Simulation summary

Q: What does HSE06 give for LaAlF6 (lanthanum aluminum fluoride) (space group Fm-3m) (+2% uniaxial strain along [110], other dimensions held)?
A: The m_e* is 0.63 m_0.

Q: What does r²SCAN give for Rb3TcO4 (space group I-42m) (-2% uniaxial strain along [100])?
A: The theoretical band gap E_g is 1.23 eV.

Q: What does r²SCAN give for MgTiF6 (magnesium titanium fluoride) (space group Fm-3m) (remark: doubtful)?
A: The m_e* is 6.21 m_0.

Q: What does r²SCAN give for BaScTe2F (space group P4/mmm)?
A: The a is 5.814 Å, the unit-cell parameter c is 4.214 Å, the theoretical density is 5.322 g/cm^3 and the average nearest-neighbor distance is 2.724 Å.

Q: What does HSE06 give for Sc2SbO2 (space group I4/mmm)?
A: The N(E) within ~0.2 eV of E_F is 0.093 states/eV per atom.

Task: estimate the r²SCAN result for CsCl-type NpSe.
Answer: enthalpy of formation -1.50 eV atom⁻¹

Task: estimate the LDA result for NaAgGa2S4 (space group I-42m).
Answer: m_e* 0.19 m_0

Task: estimate the PET-OMAD-S (machine-learned potential) result for CdHg3S2TeSe (space group Imm2) (Imm2 order with 100% unlike pairs).
Answer: compression modulus 51 GPa

Task: estimate the MS-PBEl result for Pb3Zn2S5 (lead zinc sulfide) (space group I-4m2).
Answer: theoretical direct gap E_g,dir 1.022 eV

Q: What does HSE06 give for Cu2MnSiS3Se (space group Cm) (at 2.5 GPa)?
A: The total magnetic moment per atom is 0.62 μB per atom.

Q: What does SOGGA give for Ti4IrNi3 intermetallic (space group R-3m) (+1.6% biaxial strain in the (0001) plane, other dimensions held)?
A: The N(E) within ~0.2 eV of E_F is 1.269 states/eV per atom, the E_strained − E_unstrained is 8.078 meV/atom and the average in-plane stress (tensile positive) is 6.418 GPa.

Task: estimate the vdW-DF3-opt2 result for Zr4PbC2Se (space group P-6m2).
Answer: average volume per atom 17.4 Å^3/atom

Task: estimate the GGA-PBEsol result for Ta2W6NbMo intermetallic (space group Amm2).
Answer: N(E) within ~0.2 eV of E_F 0.430 states/eV per atom

Q: What does HISS give for UGa3 (space group Pm-3m)?
A: The total magnetic moment per atom is 0.00 μB per atom.

Q: What does HSE06 give for NaGaAsH (space group P63mc)?
A: The theoretical band gap E_g is 2.24 eV.

Q: What does MS2 give for Ti2GaC MAX phase (+1.2% uniaxial strain along [0001])?
A: The N(E) within ~0.2 eV of E_F is 0.328 states/eV per atom.